DFT results

- Hf3 Pt1 Se8 in P-3m1, trigonal, -0.8% (0001) biaxial strain: HSE06+D3(BJ) computed band gap 0.33 eV
- Ca1 Co2 La2 in P2/m, monoclinic: HSEsol computed band gap 0.00 eV